Formula; Space group; Method; Result
Ir2BaP2; I4/mmm; r2SCAN; "Im ε_inter at ħω = 3 eV 9.3; Im ε_inter at ħω = 5 eV 5.7"
Al2Fe9V; P4/mmm; r2SCAN; "V 3d partial density of states at the Fermi level per eV per V atom 0.67; Fe 3d partial density of states at the Fermi level per eV per Fe atom 0.38; Al 3p partial density of states at the Fermi level per eV per Al atom 0.21"
ordered Mg0.25Hg0.75Te; Pmn2_1; r2SCAN+rVV10; "a-axis hole mass mh,a 0.70 m₀; hole effective mass along the b axis 0.76 m₀; c-axis hole mass mh,c 1.1 m₀"
Ni(NH3)2C2O4; C2/c; r2SCAN+U+rVV10; bulk modulus 28 GPa
BiMo6Se8; R-3; r2SCAN; V/N 21.1 A^3/atom
Ba4AlSn3; Pmm2; r2SCAN; "volume magnetization μ0M 0.021 T; P(EF) -39 %"
Zr6SiAs2; P-62m; r2SCAN; "intraband plasma frequency 1.92 eV; √⟨v_F²⟩ 3.21 ×10⁵ m/s; ρ0 × λ 45.9 ×10⁻¹⁶ Ω m²; smallest principal plasma frequency 1.91 eV; maximum Drude plasma frequency 1.95 eV; best-axis ρλ 45.4 ×10⁻¹⁶ Ω m²"
Pt3PdZr4; Pm; r2SCAN; "R(450 nm) 44 %; R(550 nm) 51 %; R(633 nm) 52 %; R(650 nm) 53 %"
ordered MnAs0.5P0.5; Pmmn; r2SCAN; "mean Mn Bader volume 10.8 Å^3; mean As Bader volume 22.1 Å^3; mean P Bader volume 19.7 Å^3"
Ca3SiO5 (tricalcium silicate); P6_3mc; r2SCAN; "B/G 1.88; P-wave velocity VP 7.62 km/s; shear-wave speed cs 4.25 km/s; Debye velocity 4.73 km/s; ΘD 590 K; minimum lattice thermal conductivity κ_min 1.6 W/mK"
Ni5Co; Cmmm; r2SCAN; magnetic moment 0.94 Bohr magnetons per atom
Sc2CO; C2/c; r2SCAN; "44 component of the elastic stiffness tensor in Voigt notation 144 GPa; 55 component of the elastic stiffness tensor in Voigt notation 143 GPa; 66 component of the elastic stiffness tensor in Voigt notation 133 GPa; 15 component of the elastic stiffness tensor in Voigt notation -3.0 GPa; 25 component of the elastic stiffness tensor in Voigt notation 0.9 GPa; 35 component of the elastic stiffness tensor in Voigt notation -1.3 GPa"
AlNiLa; C2/m; r2SCAN; V/N 20.9 A^3/atom
Fe2GdBa3O9; P3m1; r2SCAN+U; "first-neighbor distance r(Fe–O) 1.82 Å; first-neighbor distance r(Gd–O) 2.17 Å; first-neighbor distance r(Ba–O) 2.77 Å"
Cr2AsO6; P42/mnm; r2SCAN+U; "volume magnetization μ0M 0.68 T; P(EF) 100 %"
Ir3Rh3Zr2; Pmmm; r2SCAN; "unscreened free-carrier plasma energy ħω_p 5.90 eV; lowest bare plasma energy over all polarisations 5.76 eV; lowest volume plasmon energy Ep 12.94 eV; quasi-static Q_LSPR (−ε1/ε2) at 633 nm 0.09; total solar absorptance of an opaque surface 37 %; visible light transmission (VLT) through a 10 nm film 23 %"